Calculated properties

compound, space group, case, method, remark, relaxation volume of one He interstitial [Å³]
Mg5Ag3, "I4/mcm, tetragonal", He in an interstitial position (He_{i}), DFT-r2SCAN, in a cell of 16 atoms, 16.0